| crystal | symmetry | system | method | remark | electron effective mass [m_e] |
|---|---|---|---|---|---|
| SnPb₃F₁₂ | P4/mmm | - | DFT (r2SCAN) | - | 0.46 |
| ordered BTe₀.₂₅Se₀.₇₅S | P1 | - | DFT (r2SCAN) | doubtful | 2.01 |
| ordered Sn₀.₂₅Ge₀.₇₅Se₀.₇₅Te₀.₁₂₅S₀.₁₂₅ | Imm2 | - | DFT (r2SCAN) | - | 0.26 |
| Sr2SnI6 | C2/m | sheet, 1 layer | HSE06+D3 | - | 0.49 |
| Zn6SiGe2O12 | P1 | - | WC | - | 0.30 |
| CdSnSCl₂ | Cmcm | 2D slab, N = 2 layers | r²SCAN+rVV10 | - | 0.51 |
| Ge₈Sn₄SeSTe₁₀ | Cm | - | hybrid DFT (HSE06) | doubtful: the cells may differ in a second way, such as a distortion that only some of them made, so their differences needn't come from the stated change | 0.17 |
| Pt2TeSCl4 | P1 | - | r²SCAN+rVV10 | - | 0.79 |
| KIrSe₂ | R-3m | - | LAK | doubtful | 0.35 |
| ordered Zr₀.₅Ti₀.₅S₂ | P2/m | 2D slab, N = 2 layers | HSE06+D3 | - | 0.45 |
| ordered HfS₁.₂Se₀.₈ | C2/m | 2D slab, N = 2 layers | r²SCAN+D3(BJ) | doubtful | 0.46 |
| ordered Cd₀.₂₅Zn₀.₇₅S₀.₂₅Te₀.₇₅ | Amm2 | - | hybrid DFT (HSE06) | - | 0.15 |
| Mg₃Se₂Te | Cc | - | DFT (PBEsol) | - | 0.18 |
| CsRbAgP | Ama2 | - | BLYP | - | 0.27 |
| Rb₅H₃Cl₂ | C2/m | - | vdW-DF-cx | - | 0.65 |
| Sn₂O₃ | R-3 | 2D slab, N = 2 layers | DFT (LDA) | - | 0.92 |
| CsRbMgFeH₆ | P3m1 | - | r²SCAN+rVV10 | doubtful | 1.09 |
| Cs₄HF₂Br | Pmmm | - | DFT (PBEsol) | - | 0.58 |
| ZrSe₂ | P6₃mc | 2D slab, N = 4 layers | LDA (VWN) | doubtful: the gap is so narrow that the bands may be inverted | 0.36 |
| InSiTe3 | P-31m | sheet, 2 layers | r²SCAN+D4 | - | 0.29 |
| Rb₂KTaNb₂O₉ | P3m1 | - | AM05 | - | 0.64 |
| ordered Cu₂ZnSi₀.₅Ge₀.₅S₄ | C2 | - | sX-LDA | - | 0.27 |
| Li₄OBrCl | Cmcm | - | PBEsol+D3 | - | 0.44 |
| SrSn₂O₃ | Cmcm | - | SCAN | - | 0.17 |
| Pb₃SeSTe | C2/c | - | DFT (r2SCAN) | doubtful | 0.16 |
| Rb4KF5 | I4/mmm | - | DFT (PBEsol) | - | 0.48 |
| InGaAl4P6 | P1 | - | sX-LDA | doubtful | 0.32 |
| ordered Cs₀.₅Rb₀.₅CdP | P-3m1 | - | hybrid DFT (HSE06) | - | 0.10 |
| ZrGeO₄ | I4₁/amd | - | MS0 | - | 0.60 |
| TiP₂O₆F₂ | P-3m1 | 2D slab, 1 ML | HSE06+D3 | - | 0.99 |
| Ga₂Al₂NP₃ | R3m | - | mBEEF | - | 0.17 |
| ordered Mg₀.₂Cd₀.₈Se₀.₄Te₀.₆ | R3m | - | BEEF-vdW | - | 0.08 |